Relaxed structures from a DFT study of Zr on Co's site at the basal ⟨a⟩ edge dislocation in Co (P63/mmc)

They can include metastable forms and reference structures, such as a clean host or a free molecule. Learned potentials proposed many of the starting structures, and made any amorphous part.

The defect in the dipole's cell (Co743Zr, net moment 1230.6 μB), relaxed in RPBE with the first 500 atoms held:
744
Lattice="39.1538 0 0 0.0682 24.4975 2.1788 0 0 8.7151" pbc="T T T"
Co 9.427 5.296 0.511
Co 12.111 5.293 0.528
Co 4.012 5.225 0.642
Co 6.728 5.303 0.561
Co 14.832 5.261 0.603
Co 19.924 0.987 0.742
Co 38.115 0.956 0.746
Co 1.569 1.085 0.725
Co 17.309 1.12 0.718
Co 4.181 1.202 0.7
Co 14.694 1.227 0.691
Co 6.795 1.272 0.68
Co 9.428 1.291 0.673
Co 12.07 1.279 0.676
Co 25.227 4.828 0.71
Co 27.77 4.785 0.712
Co 30.311 4.782 0.713
Co 32.853 4.818 0.712
Co 22.678 4.904 0.705
Co 35.397 4.888 0.71
Co 20.113 5.01 0.694
Co 37.952 4.985 0.704
Co 1.378 5.101 0.686
Co 17.511 5.135 0.667
Co 27.724 0.73 0.791
Co 30.327 0.726 0.792
Co 25.126 0.775 0.777
Co 32.924 0.762 0.779
Co 35.516 0.841 0.763
Co 22.529 0.862 0.76
Co 5.88 9.446 0.857
Co 10.704 9.447 0.927
Co 8.297 9.457 0.914
Co 13.114 9.45 0.887
Co 8.098 3.301 1.234
Co 10.758 3.294 1.22
Co 2.815 3.167 1.345
Co 16.056 3.208 1.316
Co 5.452 3.277 1.287
Co 13.414 3.287 1.257
Co 29.032 2.748 1.447
Co 23.881 2.838 1.432
Co 26.457 2.773 1.443
Co 31.605 2.765 1.446
Co 34.178 2.823 1.438
Co 21.295 2.939 1.408
Co 36.756 2.914 1.421
Co 0.197 3.033 1.391
Co 18.688 3.068 1.37
Co 31.555 6.834 1.409
Co 34.058 6.886 1.416
Co 36.555 6.968 1.428
Co 39.034 7.077 1.449
Co 36.426 11.074 1.426
Co 36.335 15.195 1.408
Co 19.091 7.109 1.463
Co 2.326 7.209 1.496
Co 16.668 7.256 1.538
Co 38.873 11.199 1.466
Co 2.159 11.333 1.507
Co 38.774 15.333 1.453
Co 2.073 15.455 1.482
Co 4.541 15.55 1.504
Co 7.018 15.61 1.521
Co 9.498 15.634 1.53
Co 11.977 15.621 1.527
Co 14.454 15.571 1.511
Co 4.726 7.351 1.606
Co 4.603 11.448 1.552
Co 7.053 11.51 1.598
Co 9.497 11.519 1.625
Co 11.937 11.513 1.614
Co 14.385 11.471 1.573
Co 7.105 7.394 1.748
Co 14.284 7.38 1.679
Co 9.499 7.357 1.81
Co 11.901 7.366 1.789
Co 8.084 5.301 2.708
Co 10.768 5.293 2.689
Co 13.466 5.29 2.739
Co 2.685 5.163 2.847
Co 16.184 5.202 2.819
Co 5.364 5.279 2.782
Co 34.017 8.931 2.846
Co 36.408 13.135 2.837
Co 36.248 17.255 2.838
Co 23.828 0.813 2.948
Co 21.228 0.921 2.93
Co 36.815 0.895 2.934
Co 0.264 1.021 2.915
Co 2.875 1.147 2.892
Co 18.617 1.054 2.909
Co 5.487 1.244 2.867
Co 16.001 1.18 2.883
Co 8.109 1.286 2.854
Co 10.75 1.288 2.852
Co 13.384 1.26 2.861
Co 26.499 4.802 2.89
Co 29.041 4.779 2.891
Co 31.582 4.795 2.891
Co 34.124 4.849 2.89
Co 23.953 4.862 2.887
Co 36.673 4.933 2.886
Co 0.084 5.042 2.875
Co 21.398 4.954 2.88
Co 18.818 5.07 2.862
Co 36.488 9.019 2.867
Co 38.945 9.135 2.894
Co 2.234 9.27 2.934
Co 38.848 13.268 2.879
Co 2.138 13.397 2.919
Co 38.682 17.392 2.898
Co 2 17.507 2.923
Co 4.494 17.596 2.936
Co 14.507 17.618 2.94
Co 6.996 17.656 2.944
Co 9.501 17.681 2.947
Co 12.005 17.668 2.946
Co 1.774 21.559 2.94
Co 17.234 21.588 2.938
Co 4.356 21.657 2.92
Co 6.929 21.723 2.91
Co 12.077 21.736 2.91
Co 14.652 21.68 2.919
Co 9.502 21.751 2.907
Co 26.424 0.747 2.964
Co 29.026 0.724 2.973
Co 31.626 0.739 2.966
Co 34.22 0.796 2.95
Co 16.754 9.315 2.956
Co 4.665 9.403 2.997
Co 14.325 9.43 3.032
Co 4.591 13.5 2.958
Co 14.402 13.522 2.971
Co 7.047 13.562 2.987
Co 9.499 13.581 2.998
Co 11.949 13.57 2.994
Co 35.703 21.3 3.024
Co 38.328 21.434 2.974
Co 9.501 9.449 3.107
Co 7.091 9.462 3.068
Co 11.908 9.45 3.091
Co 6.774 3.299 3.437
Co 9.428 3.297 3.399
Co 12.088 3.293 3.412
Co 1.503 3.099 3.549
Co 17.375 3.14 3.523
Co 4.133 3.23 3.496
Co 14.736 3.26 3.465
Co 25.169 2.801 3.617
Co 27.744 2.755 3.625
Co 30.319 2.752 3.626
Co 32.892 2.789 3.622
Co 22.59 2.884 3.6
Co 35.466 2.864 3.609
Co 19.995 3.001 3.57
Co 38.051 2.971 3.586
Co 32.807 6.855 3.591
Co 35.308 6.923 3.6
Co 37.798 7.02 3.615
Co 1.109 7.141 3.646
Co 35.2 11.022 3.585
Co 37.65 11.134 3.625
Co 37.553 15.265 3.612
Co 0.845 15.397 3.647
Co 3.142 19.59 3.646
Co 15.861 19.616 3.647
Co 5.689 19.667 3.643
Co 8.231 19.712 3.642
Co 10.772 19.718 3.642
Co 13.314 19.685 3.644
Co 36.955 23.383 3.635
Co 0.411 23.512 3.613
Co 18.601 23.545 3.607
Co 3.012 23.633 3.595
Co 5.606 23.722 3.579
Co 13.402 23.739 3.573
Co 15.998 23.662 3.589
Co 8.2 23.768 3.565
Co 10.802 23.773 3.561
Co 17.873 7.18 3.671
Co 3.531 7.281 3.721
Co 0.939 11.266 3.665
Co 3.38 11.396 3.708
Co 15.61 11.429 3.727
Co 3.305 15.506 3.672
Co 5.779 15.585 3.692
Co 8.258 15.627 3.706
Co 10.738 15.632 3.709
Co 13.216 15.601 3.699
Co 37.147 19.369 3.677
Co 0.583 19.487 3.654
Co 31.726 23.219 3.678
Co 34.343 23.275 3.661
Co 15.473 7.331 3.782
Co 5.828 11.487 3.755
Co 8.277 11.519 3.794
Co 10.717 11.517 3.803
Co 13.16 11.499 3.775
Co 5.916 7.396 3.861
Co 13.095 7.382 3.925
Co 8.299 7.373 3.97
Co 10.701 7.354 3.988
Co 6.728 5.302 4.919
Co 9.427 5.296 4.868
Co 12.111 5.294 4.886
Co 14.694 1.227 5.049
Co 6.795 1.272 5.037
Co 9.428 1.291 5.031
Co 12.07 1.279 5.034
Co 1.378 5.101 5.043
Co 17.511 5.135 5.024
Co 4.011 5.226 4.999
Co 14.831 5.261 4.96
Co 35.254 8.971 5.035
Co 37.628 13.2 5.037
Co 27.724 0.73 5.149
Co 25.126 0.775 5.135
Co 32.924 0.762 5.137
Co 35.516 0.841 5.121
Co 22.529 0.862 5.118
Co 19.924 0.987 5.099
Co 38.115 0.956 5.104
Co 1.569 1.085 5.083
Co 17.309 1.12 5.075
Co 4.181 1.202 5.058
Co 25.227 4.828 5.067
Co 27.77 4.785 5.07
Co 30.311 4.782 5.07
Co 32.853 4.818 5.07
Co 22.678 4.904 5.063
Co 35.397 4.888 5.068
Co 20.113 5.01 5.052
Co 37.952 4.985 5.061
Co 37.719 9.074 5.058
Co 1.014 9.201 5.09
Co 3.45 9.34 5.14
Co 0.915 13.334 5.078
Co 3.363 13.453 5.117
Co 37.459 17.326 5.054
Co 0.76 17.452 5.092
Co 3.245 17.555 5.109
Co 5.744 17.63 5.119
Co 13.257 17.647 5.123
Co 8.248 17.673 5.125
Co 10.753 17.679 5.126
Co 0.477 21.499 5.134
Co 3.067 21.612 5.108
Co 15.941 21.639 5.106
Co 5.642 21.695 5.093
Co 8.215 21.742 5.087
Co 10.789 21.749 5.087
Co 13.364 21.713 5.092
Co 30.327 0.726 5.15
Co 5.88 9.446 5.214
Co 15.539 9.382 5.171
Co 13.114 9.45 5.245
Co 5.819 13.536 5.153
Co 8.274 13.576 5.174
Co 10.724 13.579 5.176
Co 13.175 13.552 5.164
Co 34.384 21.243 5.232
Co 37.018 21.367 5.176
Co 10.704 9.447 5.285
Co 8.297 9.457 5.272
Co 5.452 3.278 5.645
Co 8.099 3.301 5.591
Co 10.759 3.294 5.577
Co 13.414 3.287 5.615
Co 0.197 3.033 5.748
Co 18.688 3.068 5.727
Co 2.815 3.167 5.703
Co 16.056 3.208 5.674
Co 6.902 23.75 5.75
Co 9.5 23.775 5.739
Co 12.103 23.761 5.744
Co 29.031 2.748 5.805
Co 23.881 2.838 5.789
Co 26.457 2.773 5.801
Co 31.605 2.765 5.803
Co 34.178 2.823 5.795
Co 21.295 2.939 5.766
Co 36.756 2.914 5.778
Co 31.555 6.834 5.767
Co 34.058 6.886 5.774
Co 36.555 6.968 5.786
Co 19.091 7.109 5.82
Co 39.034 7.077 5.806
Co 36.426 11.074 5.784
Co 38.873 11.199 5.823
Co 36.335 15.195 5.766
Co 38.774 15.333 5.81
Co 2.073 15.455 5.839
Co 38.447 19.429 5.842
Co 1.865 19.542 5.828
Co 4.416 19.633 5.823
Co 6.96 19.694 5.821
Co 9.501 19.72 5.82
Co 12.043 19.706 5.822
Co 14.587 19.655 5.824
Co 33.036 23.24 5.85
Co 35.649 23.324 5.827
Co 38.261 23.447 5.803
Co 19.906 23.478 5.797
Co 1.712 23.575 5.783
Co 17.298 23.608 5.777
Co 4.309 23.683 5.766
Co 14.7 23.706 5.76
Co 2.326 7.209 5.854
Co 16.668 7.256 5.895
Co 2.159 11.333 5.865
Co 4.603 11.448 5.91
Co 14.385 11.471 5.93
Co 4.541 15.55 5.861
Co 7.018 15.61 5.879
Co 9.498 15.634 5.888
Co 11.977 15.621 5.884
Co 14.454 15.571 5.869
Co 35.831 19.305 5.878
Co 4.726 7.352 5.964
Co 14.284 7.38 6.036
Co 7.053 11.51 5.956
Co 9.497 11.519 5.982
Co 11.937 11.513 5.972
Co 7.105 7.393 6.106
Co 11.901 7.366 6.147
Co 9.498 7.357 6.167
Co 10.768 5.293 7.047
Co 5.364 5.28 7.14
Co 8.084 5.301 7.065
Co 13.467 5.29 7.097
Co 2.875 1.147 7.249
Co 5.487 1.244 7.225
Co 16.001 1.18 7.24
Co 8.109 1.286 7.211
Co 10.75 1.288 7.21
Co 13.385 1.26 7.218
Co 26.499 4.802 7.247
Co 29.041 4.779 7.249
Co 31.582 4.795 7.249
Co 34.124 4.849 7.248
Co 23.953 4.862 7.244
Co 36.673 4.933 7.244
Co 0.084 5.042 7.233
Co 21.398 4.954 7.237
Co 18.818 5.07 7.22
Co 2.685 5.163 7.205
Co 16.184 5.202 7.176
Co 34.017 8.931 7.204
Co 36.488 9.019 7.225
Co 36.408 13.135 7.194
Co 38.848 13.268 7.237
Co 36.248 17.255 7.195
Co 26.424 0.747 7.322
Co 29.026 0.724 7.33
Co 31.626 0.739 7.323
Co 23.828 0.813 7.305
Co 34.22 0.796 7.308
Co 21.228 0.921 7.288
Co 36.815 0.895 7.292
Co 0.264 1.021 7.273
Co 18.617 1.054 7.266
Co 38.945 9.135 7.252
Co 2.234 9.27 7.291
Co 16.754 9.314 7.314
Co 2.138 13.397 7.276
Co 4.591 13.5 7.315
Co 14.402 13.522 7.328
Co 7.047 13.562 7.345
Co 38.682 17.392 7.256
Co 2 17.507 7.28
Co 4.494 17.596 7.293
Co 14.507 17.618 7.297
Co 6.996 17.656 7.302
Co 9.501 17.681 7.305
Co 12.005 17.668 7.304
Co 38.328 21.434 7.332
Co 1.774 21.558 7.298
Co 17.234 21.588 7.296
Co 4.356 21.658 7.278
Co 6.929 21.723 7.268
Co 12.077 21.736 7.267
Co 14.652 21.68 7.276
Co 9.502 21.751 7.265
Co 4.665 9.403 7.354
Co 14.325 9.43 7.389
Co 7.091 9.461 7.426
Co 11.908 9.45 7.449
Co 9.499 13.581 7.356
Co 11.949 13.57 7.351
Co 35.703 21.3 7.382
Co 9.501 9.449 7.464
Co 6.773 3.299 7.794
Co 9.428 3.296 7.756
Co 12.088 3.293 7.769
Co 14.736 3.26 7.823
Co 19.995 3.001 7.927
Co 38.051 2.971 7.944
Co 1.503 3.099 7.906
Co 17.375 3.14 7.881
Co 4.133 3.23 7.853
Co 32.807 6.855 7.948
Co 35.2 11.022 7.943
Co 5.605 23.722 7.937
Co 13.402 23.739 7.93
Co 15.998 23.662 7.947
Co 8.2 23.768 7.922
Co 10.802 23.773 7.919
Co 25.169 2.801 7.975
Co 27.744 2.755 7.982
Co 30.319 2.752 7.983
Co 32.892 2.789 7.979
Co 22.59 2.884 7.958
Co 35.466 2.864 7.967
Co 35.308 6.923 7.958
Co 37.798 7.02 7.973
Co 1.109 7.141 8.003
Co 17.873 7.18 8.028
Co 37.65 11.134 7.982
Co 0.939 11.266 8.022
Co 37.553 15.265 7.969
Co 0.845 15.397 8.005
Co 3.305 15.506 8.03
Co 5.779 15.585 8.049
Co 37.147 19.368 8.035
Co 0.583 19.487 8.012
Co 3.142 19.59 8.003
Co 15.861 19.616 8.005
Co 5.689 19.667 8
Co 8.231 19.712 7.999
Co 10.772 19.718 8
Co 13.314 19.685 8.001
Co 31.726 23.219 8.035
Co 34.343 23.275 8.018
Co 36.955 23.383 7.993
Co 0.411 23.512 7.971
Co 18.601 23.545 7.965
Co 3.012 23.633 7.953
Co 3.531 7.281 8.078
Co 15.473 7.33 8.139
Co 3.38 11.396 8.066
Co 15.61 11.429 8.085
Co 5.828 11.487 8.112
Co 13.16 11.5 8.132
Co 8.258 15.627 8.063
Co 10.738 15.632 8.067
Co 13.216 15.601 8.056
Co 5.916 7.397 8.218
Co 8.276 11.519 8.152
Co 10.717 11.517 8.16
Co 8.298 7.372 8.327
Co 10.701 7.354 8.346
Co 13.095 7.382 8.282
Co 35.254 8.971 9.392
Co 37.719 9.074 9.416
Co 1.014 9.201 9.448
Co 37.628 13.2 9.395
Co 0.915 13.334 9.435
Co 37.459 17.326 9.411
Co 0.76 17.452 9.449
Co 5.642 21.695 9.45
Co 8.215 21.742 9.444
Co 10.789 21.749 9.444
Co 13.364 21.713 9.449
Co 3.45 9.34 9.498
Co 15.539 9.382 9.529
Co 3.363 13.453 9.475
Co 5.819 13.536 9.511
Co 8.274 13.576 9.531
Co 10.724 13.579 9.534
Co 13.175 13.551 9.521
Co 3.245 17.555 9.466
Co 5.744 17.63 9.477
Co 13.257 17.647 9.48
Co 8.248 17.673 9.482
Co 10.753 17.679 9.484
Co 37.018 21.367 9.533
Co 0.477 21.499 9.492
Co 3.066 21.612 9.465
Co 15.941 21.639 9.463
Co 34.384 21.243 9.589
Co 1.712 23.575 10.14
Co 17.298 23.608 10.134
Co 4.309 23.683 10.124
Co 6.902 23.75 10.108
Co 14.7 23.706 10.117
Co 9.5 23.776 10.097
Co 12.103 23.761 10.102
Co 35.831 19.305 10.236
Co 38.447 19.429 10.2
Co 1.865 19.542 10.185
Co 4.416 19.632 10.18
Co 6.96 19.694 10.178
Co 9.501 19.72 10.178
Co 12.043 19.706 10.179
Co 14.587 19.655 10.181
Co 33.036 23.24 10.207
Co 35.649 23.324 10.184
Co 38.261 23.447 10.16
Co 19.906 23.478 10.154
Co 26.547 6.835 1.41
Co 29.052 6.813 1.408
Co 24.044 6.892 1.418
Co 21.554 6.983 1.432
Co 26.616 10.906 1.356
Co 29.068 10.907 1.36
Co 31.519 10.925 1.362
Co 24.161 10.966 1.383
Co 33.973 10.978 1.388
Co 21.71 11.085 1.437
Co 21.78 15.209 1.407
Co 19.266 11.226 1.477
Co 16.83 11.369 1.524
Co 19.355 15.361 1.453
Co 16.913 15.484 1.487
Co 29.091 17.143 2.533
Co 26.704 17.283 2.542
Co 31.487 17.118 2.574
Co 26.669 12.889 2.733
Co 29.094 12.966 2.731
Co 31.527 12.976 2.744
Co 33.862 17.121 2.707
Co 24.25 17.292 2.676
Co 26.583 8.876 2.834
Co 29.063 8.855 2.824
Co 31.541 8.875 2.83
Co 24.139 12.945 2.78
Co 33.969 13.027 2.788
Co 21.715 13.141 2.842
Co 21.874 17.268 2.836
Co 24.102 8.934 2.851
Co 21.634 9.03 2.871
Co 19.186 9.163 2.904
Co 19.283 13.292 2.882
Co 16.847 13.426 2.929
Co 19.453 17.422 2.895
Co 16.992 17.536 2.924
Co 22.455 21.332 3.03
Co 19.833 21.464 2.975
Co 27.773 21.233 3.13
Co 30.413 21.196 3.126
Co 33.064 21.207 3.081
Co 25.096 21.255 3.088
Co 27.979 15.04 3.407
Co 30.327 15.041 3.428
Co 27.853 10.899 3.549
Co 30.298 10.91 3.538
Co 32.714 15.04 3.478
Zr 25.462 15.091 3.511
Co 27.8 6.82 3.588
Co 30.304 6.818 3.588
Co 22.797 6.934 3.603
Co 25.295 6.86 3.593
Co 20.317 7.042 3.624
Co 25.388 10.947 3.562
Co 32.748 10.946 3.553
Co 22.922 11.013 3.605
Co 20.481 11.152 3.635
Co 22.926 15.141 3.553
Co 35.128 15.126 3.555
Co 20.55 15.288 3.616
Co 21.209 23.412 3.633
Co 18.047 11.3 3.68
Co 18.13 15.427 3.652
Co 15.682 15.532 3.68
Co 34.492 19.245 3.73
Co 21.008 19.396 3.683
Co 18.42 19.519 3.658
Co 26.452 23.239 3.674
Co 29.098 23.215 3.685
Co 23.825 23.307 3.657
Co 29.066 19.195 3.847
Co 31.764 19.195 3.808
Co 23.669 19.307 3.777
Co 26.391 19.29 3.801
Co 27.836 17.08 4.716
Co 30.265 17.134 4.723
Co 32.662 17.099 4.809
Co 27.826 13.007 4.903
Co 30.29 12.971 4.911
Co 32.739 12.996 4.944
Co 23.114 17.148 4.94
Co 25.471 17.329 4.879
Co 25.342 8.901 5.024
Co 27.821 8.858 5.008
Co 30.299 8.867 5.005
Co 32.779 8.899 5.016
Co 22.867 8.971 5.042
Co 25.4 12.91 5.021
Co 22.98 13.116 4.989
Co 35.188 13.075 4.992
Co 20.515 13.216 5.039
Co 35.046 17.183 4.959
Co 20.689 17.354 5.048
Co 20.411 9.099 5.066
Co 17.969 9.239 5.106
Co 18.073 13.365 5.085
Co 15.626 13.479 5.13
Co 18.234 17.481 5.092
Co 15.752 17.581 5.112
Co 18.532 21.529 5.135
Co 23.774 21.297 5.244
Co 21.145 21.391 5.18
Co 26.437 21.241 5.303
Co 29.084 21.197 5.314
Co 31.743 21.196 5.285
Co 29.097 15.042 5.602
Co 31.497 15.036 5.627
Co 26.626 10.914 5.738
Co 29.067 10.92 5.714
Co 31.519 10.926 5.721
Co 33.973 10.979 5.746
Co 26.697 15.034 5.736
Co 33.911 15.071 5.693
Co 26.547 6.836 5.769
Co 29.052 6.813 5.766
Co 24.045 6.894 5.776
Co 21.553 6.983 5.79
Co 24.148 10.966 5.766
Co 21.709 11.1 5.79
Co 19.266 11.228 5.836
Co 24.203 15.106 5.795
Co 21.781 15.208 5.768
Co 19.357 15.362 5.815
Co 16.914 15.484 5.846
Co 19.713 19.457 5.847
Co 17.139 19.57 5.83
Co 25.138 23.265 5.849
Co 22.513 23.358 5.825
Co 16.83 11.37 5.882
Co 33.132 19.203 5.946
Co 22.333 19.316 5.883
Co 27.778 23.223 5.859
Co 30.412 23.208 5.859
Co 27.722 19.186 6.006
Co 30.418 19.198 6.004
Co 25.015 19.327 6.009
Co 29.072 17.144 6.884
Co 31.475 17.116 6.93
Co 26.671 17.111 6.977
Co 26.634 12.983 7.141
Co 29.073 12.974 7.082
Co 31.517 12.98 7.102
Co 33.966 13.029 7.145
Co 33.857 17.121 7.062
Co 24.29 17.191 7.087
Co 24.105 8.935 7.215
Co 26.579 8.879 7.198
Co 29.06 8.862 7.181
Co 31.54 8.878 7.188
Co 21.637 9.036 7.228
Co 24.175 13.033 7.178
Co 21.732 13.15 7.193
Co 19.292 13.296 7.24
Co 21.894 17.275 7.176
Co 19.187 9.165 7.262
Co 16.85 13.427 7.286
Co 19.462 17.42 7.254
Co 16.995 17.535 7.281
Co 19.835 21.462 7.334
Co 33.066 21.208 7.437
Co 22.457 21.325 7.383
Co 27.756 21.199 7.483
Co 30.421 21.2 7.478
Co 25.105 21.256 7.476
Co 27.901 15.048 7.808
Co 30.296 15.044 7.783
Co 32.702 15.042 7.833
Co 27.799 6.82 7.944
Co 30.303 6.819 7.944
Co 25.295 6.857 7.948
Co 27.847 10.913 7.9
Co 30.294 10.916 7.894
Co 32.746 10.947 7.909
Co 25.388 10.96 7.921
Co 23.003 15.149 7.912
Co 25.451 15.052 7.861
Co 35.124 15.127 7.91
Co 22.797 6.935 7.959
Co 20.318 7.044 7.98
Co 22.929 11.029 7.952
Co 20.486 11.158 7.991
Co 18.049 11.301 8.037
Co 20.576 15.289 7.971
Co 18.139 15.426 8.009
Co 15.685 15.532 8.036
Co 21.015 19.392 8.043
Co 18.421 19.517 8.015
Co 26.461 23.239 8.03
Co 29.093 23.21 8.037
Co 23.822 23.302 8.015
Co 21.21 23.41 7.991
Co 34.491 19.244 8.088
Co 23.655 19.288 8.119
Co 26.395 19.202 8.186
Co 29.089 19.208 8.184
Co 31.773 19.195 8.162
Co 30.287 17.136 9.077
Co 27.888 17.163 9.086
Co 25.477 17.088 9.21
Co 32.673 17.101 9.166
Co 25.407 13.033 9.349
Co 27.863 12.973 9.278
Co 30.3 12.971 9.267
Co 32.744 12.996 9.299
Co 35.19 13.075 9.348
Co 23.076 17.196 9.303
Co 35.051 17.183 9.316
Co 25.341 8.891 9.379
Co 27.825 8.858 9.365
Co 30.302 8.864 9.361
Co 32.78 8.899 9.373
Co 22.864 8.976 9.398
Co 20.408 9.097 9.421
Co 22.944 13.086 9.353
Co 20.506 13.218 9.396
Co 18.069 13.364 9.441
Co 20.677 17.351 9.406
Co 18.229 17.482 9.448
Co 17.968 9.238 9.463
Co 15.625 13.479 9.487
Co 15.751 17.581 9.469
Co 21.146 21.389 9.537
Co 18.532 21.529 9.491
Co 31.746 21.198 9.642
Co 23.771 21.283 9.604
Co 26.441 21.235 9.65
Co 29.106 21.222 9.659
Co 26.723 15.076 9.931
Co 29.112 15.05 9.955
Co 31.505 15.037 9.98
Co 24.192 15.1 9.995
Co 33.914 15.071 10.05
Co 19.712 19.459 10.203
Co 17.138 19.571 10.187
Co 27.777 23.224 10.216
Co 30.417 23.215 10.22
Co 25.14 23.265 10.2
Co 22.516 23.354 10.183
Co 33.13 19.203 10.308
Co 22.343 19.326 10.262
Co 25.057 19.276 10.293
Co 27.78 19.259 10.348
Co 30.43 19.203 10.366
